{"compound": "InBO3(10-11)/rhombohedral Ga2O3(01-12) junction", "method": "r²SCAN+rVV10 with HSE06 band edges", "valence-band offset (InBO3 minus Ga2O3) [eV]": 0.01, "conduction-band offset (InBO3 minus Ga2O3) [eV]": 0.14}